Computed values

crystal	symmetry	case	functional	result
B$_2$Ru$_5$Sc$_2$V	P4/mbm	99Ru Mössbauer spectrum	r2SCAN meta-GGA	mean isomer shift against Ru metal -0.10 mm/s
CeSb$_3$V	Pbcm	-	r²SCAN+rVV10	formation energy -0.68 eV/atom